Within rev-vdW-DF2, interstitial oxygen just below the aluminum-terminated (110) surface of Al3Ta (7 O* per cell, areal density 10.0 nm⁻², weakest-binding one moved to its minimum-energy site in the first 2.15 Å under the surface, other O* staying adsorbed) (remark: this method missed its lab check on pure metals; metastable, as a structure with another adatom moved lies over 1 eV lower; reference state: metastable, as a structure with one of the layer's atoms under the surface lies lower) is found to have an energy relative to the O adatom of 0.00 eV.
interstitially dissolved O in the subsurface region of RhAl(110) terminated by Al and Rh (adsorbate density 5.3 O nm⁻² (4/cell), lowest-energy position of the weakest-bound atom for depths from 2.15 to 4.3 Å, remaining adsorbates on the surface) was studied in RPBE on rescaled rev-vdW-DF2 geometries (remark: the same calculation in rev-vdW-DF2 missed its lab check on pure metals), where its energy relative to the O adatom equals 3.52 eV.
Within RPBE on rescaled rev-vdW-DF2 geometries, subsurface oxygen occupying an interstitial position in Rh(111) (6 O* per cell, areal density 10.6 nm⁻², weakest-binding one moved to its minimum-energy site in the first 2.15 Å under the surface, other O* staying adsorbed) (remark: the same calculation in rev-vdW-DF2 missed its lab check on pure metals) is found to have an energy relative to the O adatom of 1.67 eV.